NaPtAtO6 (space group P312) / r2SCAN / hull distance 71 meV atom⁻¹ / density ρ 7.01 g/cm³ / formation energy E_f calculated with spin–orbit coupling (SOC) -0.593 eV/atom